Calculated properties

Task: estimate the DFT-HSE06 result for a regular Si-O bond near the interface of SiO2 on Si(001) (0.7 Å into the amorphous SiO2 from interface 1, total charge 0, reaction: among the atoms of Si-O + H2O, a step that breaks O-H and forms Si-O and O-H) (remark: one path at one site in one model; not checked against measurements).
Answer: energy of the final state relative to the neutral site alone and H2O in the gas 1.17 eV

Q: What does r2SCAN+rVV10 give for a regular Si-O bond near the interface of SiO2 on the polar faces of GaN (1.3 Å into the amorphous SiO2 from interface 1, the Ga face, (0001), of GaN against SiO2, total charge 0, reaction: Si-O + H2O → Si-OH + H-O) (remark: one path at one site in one model; an end point may not be fully relaxed; the products have a lower arrangement; not checked against measurements)?
A: The energy of the final state relative to the neutral site alone and H2O in the gas is -1.46 eV.

Task: estimate the r2SCAN+rVV10 result for an unbroken, regular Si-O bond in the vicinity of the a-SiO2-on-a-InGaZnO4 interface (model no. 2) (0.8 Å into the amorphous SiO2 from interface 2, total charge 0, reaction: Si-O + H2O → Si-OH + H-O) (remark: one path at one site in one model; an end point may not be fully relaxed; the path dips below its end; not checked against measurements).
Answer: energy of the final state relative to the neutral site alone and H2O in the gas 0.42 eV

Q: What does RPBE give for a regular Si-O bond near the interface of SiO2 on Si0.75Ge0.25(001) strained to Si (0.6 Å into the Si0.75Ge0.25 from interface 1, total charge 0, reaction: Si-O + H2O → Si-OH + H-O) (remark: one path at one site in one model; the products have a lower arrangement; not checked against measurements)?
A: The energy of the final state relative to the neutral site alone and H2O in the gas is 2.11 eV.

Q: What does DFT-r2SCAN give for a regular Ga-O bond near the interface of amorphous Al2O3 on amorphous In3GaZn2O8 (0.4 Å into the amorphous Al2O3 from interface 1, total charge 0, reaction: Ga-O + H2O → Ga-OH + H-O) (remark: one path at one site in one model; may include a change elsewhere in the stack; the products have a lower arrangement; not checked against measurements)?
A: The energy of the final state relative to the neutral site alone and H2O in the gas is 0.64 eV.

Task: estimate the DFT-HSE06 result for ordinary Zn–O bond in the vicinity of the interface of amorphous Al2O3 on amorphous InGaZn4O7 (0.1 Å into the amorphous InGaZn4O7 from interface 2, total charge 0, reaction: Zn-O + H2O → Zn-OH + H-O) (remark: one path at one site in one model; the bonds that change differ from those named; an end point may not be fully relaxed; the path dips below its end; not checked against measurements).
Answer: energy of the final state relative to the neutral site alone and H2O in the gas 0.91 eV

Task: estimate the HISS result for an O vacancy near the interface of orthorhombic Hf0.5Zr0.5O2(100) on amorphous SiO2 (5.0 Å into the amorphous SiO2 from interface 1, total charge 0, reaction: Si-Si + H2O → Si-OH + H-Si) (remark: one path at one site in one model; may include a change elsewhere in the stack; the products have a lower arrangement; not checked against measurements).
Answer: energy of the final state relative to the neutral site alone and H2O in the gas -1.37 eV

Task: estimate the r2SCAN+rVV10 result for a regular Hf-O bond near the interface of amorphous HfO2 on monolayer WSe2 (2.4 Å into the amorphous HfO2 from interface 1, total charge 0, reaction: Hf-O + H2O → Hf-OH + H-O) (remark: one path at one site in one model; the end is hardly a minimum; the products have a lower arrangement; not checked against measurements).
Answer: energy of the final state relative to the neutral site alone and H2O in the gas 0.17 eV